Computed values

crystal & symmetry & method & N(E$_{F}$) [per eV per atom] \\
\hline
scandium tungsten carbide Sc$_{2}$WC$_{3}$ & Pbam, #55 & DFT (r2SCAN) & 0.34 \\